Computed values

Crystal, Space group, Theory, Remark, E_f [eV atom⁻¹]
trigonal Sn₂TeMoS₈, P3m1, rVV10, -, -0.22
orthorhombic Mg₂CdZnSe₄, Pmm2, r2SCAN meta-GGA, -, -1.13
tetragonal SrMg₂In₂, I4/mmm, DFT (PBEsol), -, -0.20
cubic Pt₆MgAl, Fm3̄m, DFT (PBEsol), -, -0.64
tetragonal TaNbMo, I4/mmm, BEEF-vdW, -, -0.07
rhombohedral Ti₄BN₃, R3̄m, PET-OMAD-S (machine-learned potential), -, -1.61
In2GaAlAs3P, Cm, SevenNet-l3i5 (machine-learned potential), -, -0.34
monoclinic GaAl₃P₃As, Pm, TPSS, doubtful: it includes the strain energy of another functional's geometry, -0.55
YZn2Al, Amm2, HSE06 hybrid DFT, doubtful: it includes the strain energy of another functional's geometry, -0.43
tetragonal TiNbCu, P4/nmm, r2SCAN meta-GGA, -, -0.08
cubic Nb₆NiGa, Pm3̄, DFT (PBEsol), -, -0.14
Ga3Al2N2As3, R3m, DFT (PBEsol), -, -0.18
trigonal Co₂ZnGe₂, P3̄m1, DFT (PBEsol), -, -0.20
rhombohedral Nb₃Mo₄, R3m, DFT (PBEsol), -, -0.10
orthorhombic La₂ZnIn, Pmm2, SOGGA, -, -0.38
trigonal VHfTaC₃, P3̄m1, r²SCAN+SOC, -, -0.79
cubic Y₄O, Pm3̄m, HSE06 hybrid DFT, -, -1.06
orthorhombic BaScAgS₂Se, Cmcm, SevenNet-0 (machine-learned potential), -, -1.49
A15 Ta₃Pt, -, r²SCAN+rVV10, -, -0.45
half-Heusler HfIrAs, F-43m, SCAN+rVV10, -, -1.08
tetragonal Pb₂ClF₅, I4mm, MS2, doubtful: it includes the strain energy of another functional's geometry, -1.88
rhombohedral CaMgBiBr, R3̄m, rVV10, -, -1.19
hexagonal Ta₄Ru₃, P6/mmm, MS-PBEl, -, -0.17
monoclinic In₃SeS, P2/m, r2SCAN meta-GGA, -, -0.49